Simulation summary

When Al(CH2CHCH2)Cl2* → AlCl2* + CH2CHCH2* on Al-terminated NiAl(100) is calculated with optB88-vdW//rev-vdW-DF2 (remark: this method puts whole depositions too far uphill), the ΔE of reaction with adsorbates at infinite separation is -0.39 eV. When the reaction Si-O + CH3OH → Si-OCH3 + H-O of one molecule with one Si-O bond in non-crystalline Zn2SiO4 (local environment of one typical 1.65 Å bond: 4 O around the attacked Si, 1 Si and 2 Zn around the leaving O, whose remaining bonds make 90° and 161° with that bond) is calculated with PBE0-D3(BJ) on r2SCAN+rVV10 geometries (remark: the same calculation in r2SCAN+rVV10 missed its lab check on reaction energies; a learned potential made the glass; other bonds change too; the search is unsure in glasses with a metal; the attacked bond doesn't fully break; includes a lasting rearrangement of the glass), the energy of the product minus that of the free molecule plus the empty glass is 1.95 eV. When an F atom (in a molecule with no bond to the surface; bonded to Cl; F-Cl 1.63 Å) of intact adsorbed ClF3 on F-terminated m-HfO2(-111) (18.3 F nm⁻²) (at a coverage of 0.76/nm²) is calculated with r2SCAN ΔSCF on r2SCAN+rVV10 geometries (remark: not checked against measurements; the surface is metastable, as it has a lower form; partly dissociated, with a bond stretched by over 18%; a bond of the surface opens), the initial-state part of the F 1s shift (relative to F bonded to Cl in gaseous ClF3, 1.71 Å from its heavy neighbour) is 3.12 eV. We ran rev-vdW-DF2 on the band of the C-H stretch of CH3 bonded to N (the lower in wavenumber of 2 such; one mode per cell) at the reacting site after the step HfCp(NMe2)3 → Hf(C5H5)(NMe2)2* + NMe2* on clean silicon (100) surface with p(2×2) dimer buckling (supercell cross-section 1.2 nm²) (remark: not checked against measurements; the product may have lower forms) and found that its surface-normal component of the infrared intensity per cell is 0.1 km/mol.